DFT results

DFT (r2SCAN) run on KNa3F4 (Cmmm) finished: closest Na–F contact distance = 2.29 Å, closest K–F contact distance = 2.51 Å
DFT (r2SCAN) run on MgCd₄O₅ (#87) finished: elastic modulus c16 = -4.1 GPa
DFT (r2SCAN) run on CuSc₆S₅ (#12) finished: ε″ (interband, 3 eV) = 4.2, ε″ (interband, 5 eV) = 6.4
DFT (r2SCAN) run on hexagonal LuH₃ finished: CIELAB lightness = 60, redness (a*) = 1, b* (CIELAB color) = -5, metric chroma C*ab = 5